r²SCAN gives AgHfNTi<sub>2</sub> (P4/mmm) an E$_{form}$ of -0.84 eV per atom.